Relaxed structures from a DFT study of N on O's site next to N on O's site in Y2O3 (Ia-3)

They can include metastable forms, forms that only their symmetry keeps from distorting, and reference structures, such as a clean host or a free molecule. Many lattices were held, and may come from another functional. Learned potentials proposed many of the starting structures, and made any amorphous part.

A supercell with the defect (2 N, 94 O and 64 Y atoms, charge +2, net moment 2 μB), relaxed in HSE06:
160
Lattice="0 -10.6089 -10.6089 -10.6089 10.6089 0 10.6089 0 -10.6089" pbc="T T T"
O 6.803 -6.679 -20.171
O 9.557 -9.097 -19.849
O 1.384 -1.044 -19.738
Y 7.613 -5.309 -18.552
Y -2.305 0.004 -18.592
Y 5.299 -2.65 -18.208
Y -0.009 2.661 -18.218
O 9.234 -6.337 -17.403
O 3.923 -4.267 -17.41
O 1.383 1.06 -17.421
O 6.352 -6.795 -17.3
O 1.037 -3.821 -17.3
O -1.031 -1.487 -17.3
O 6.793 -3.926 -16.956
O 3.809 -1.381 -16.954
O -1.488 1.388 -16.974
Y 2.694 -3.029 -15.95
Y -0.009 0.055 -15.964
Y 5.301 -10.6 -15.911
Y 7.954 -7.605 -15.911
Y 5.314 -5.316 -15.911
Y -2.688 -2.279 -15.95
Y 2.661 2.333 -15.948
Y 0.003 5.309 -15.895
O 3.813 -6.688 -14.87
O 9.122 -3.931 -14.858
O -3.807 1.38 -14.871
O -1.515 -3.946 -14.829
O 1.521 -1.362 -14.828
O 1.067 1.506 -14.555
O 1.386 -4.29 -14.491
O 4.257 -3.823 -14.533
O -4.251 -1.485 -14.534
O 6.331 -1.485 -14.521
O -1.38 -1.018 -14.491
O -1.043 3.799 -14.528
O 3.929 -9.565 -14.428
O 6.687 -6.351 -14.428
O 3.936 1.058 -14.425
Y 0.003 -2.654 -13.932
Y 5.307 -7.958 -13.614
Y -2.378 -5.396 -13.347
Y 3.003 -5.314 -13.265
Y -2.997 0.007 -13.265
Y 7.605 0.001 -13.257
Y 2.383 0.088 -13.347
Y -2.305 5.3 -13.258
Y 0.016 -7.946 -12.919
Y 5.288 -2.662 -12.91
Y -5.282 -2.645 -12.91
Y -0.01 2.638 -12.918
O 1.381 -6.326 -12.079
O 6.679 -4.255 -12.107
O -3.772 -4.215 -12.072
O -6.673 -1.053 -12.107
O 3.778 -1.091 -12.072
O -1.375 1.019 -12.079
O 1.392 4.208 -12.103
O 4.261 -6.799 -11.995
O -4.255 1.492 -11.996
O 6.337 1.492 -11.991
O 4.278 3.81 -11.991
O -1.045 6.785 -11.985
O 1.491 -9.215 -11.658
O -1.481 -6.563 -11.667
N -0.422 -3.13 -11.661
N 0.427 -2.181 -11.66
O 6.748 -1.377 -11.655
O 1.487 1.256 -11.666
O -1.485 3.907 -11.657
O 3.817 -3.944 -11.639
O -3.811 -1.363 -11.638
Y 0.007 -10.6 -10.616
Y 2.679 -7.617 -10.611
Y -5.287 -5.315 -10.609
Y -7.946 -2.308 -10.614
Y -5.312 0.012 -10.611
Y 5.293 0.009 -10.609
Y -2.673 2.31 -10.611
Y 7.956 2.324 -10.614
Y 2.659 2.979 -10.614
Y -5.291 5.29 -10.611
Y -0.002 5.293 -10.617
Y -2.657 7.61 -10.615
Y 0.076 -5.359 -10.51
Y -2.717 -2.92 -10.498
Y 2.724 -2.387 -10.497
Y -0.07 0.052 -10.51
O -6.793 1.38 -9.565
O 3.812 1.372 -9.562
O -3.81 3.922 -9.565
O 1.497 6.674 -9.58
O -1.492 9.237 -9.579
O 1.537 -3.961 -9.475
O -1.53 -1.346 -9.475
O 1.061 -6.802 -9.217
O -4.268 -3.802 -9.216
O -6.342 -1.488 -9.228
O 4.275 -1.505 -9.216
O -1.055 1.495 -9.217
O 1.058 3.79 -9.24
O -4.261 6.79 -9.228
O -1.382 -4.253 -9.148
O 1.388 -1.054 -9.149
O -3.927 1.047 -9.114
O 6.683 1.046 -9.146
O -6.675 4.254 -9.113
O 3.932 4.256 -9.146
O -1.379 6.346 -9.129
Y 0.003 -2.653 -8.276
Y -5.301 2.651 -8.302
Y 5.308 2.651 -8.307
Y 0.003 7.956 -8.323
Y -7.608 -0.001 -7.968
Y -2.995 5.303 -7.968
Y 2.311 5.297 -7.984
Y 2.341 -5.319 -7.906
Y -2.335 0.012 -7.906
Y 3.002 0.002 -7.943
Y 0.015 2.641 -7.61
Y -5.293 7.952 -7.598
O -3.933 -1.051 -6.777
O 1.382 1.03 -6.795
O -1.376 4.242 -6.812
O -6.671 6.352 -6.777
O -3.918 9.569 -6.801
O 1.051 -3.81 -6.657
O -1.046 -1.497 -6.658
O -6.346 1.488 -6.684
O 4.263 1.488 -6.69
O -4.257 3.813 -6.684
O 1.494 3.914 -6.365
O 3.821 -1.381 -6.347
O -1.479 1.379 -6.34
O -9.124 3.924 -6.34
O -3.803 6.683 -6.345
Y 0.015 5.247 -5.355
Y -2.651 -2.316 -5.282
Y -5.291 -0.007 -5.318
Y 0.003 -0.008 -5.286
Y 2.66 2.298 -5.302
Y -2.655 2.968 -5.339
Y -5.313 5.309 -5.318
Y -7.952 7.618 -5.282
O -3.819 1.376 -4.263
O -6.784 3.925 -4.263
O 1.492 -1.377 -4.249
O 1.049 1.503 -3.919
O -1.062 3.796 -3.947
O -6.325 6.787 -3.912
O -1.385 -1.047 -3.794
O -3.929 4.244 -3.816
O -9.218 6.348 -3.793
Y 0.003 -2.654 -2.986
Y -5.302 2.651 -3.002
Y 2.311 0.001 -2.649
Y -7.599 5.301 -2.648
O -1.386 1.094 -1.494
O -9.558 9.126 -1.375
O -6.742 6.679 -1.046
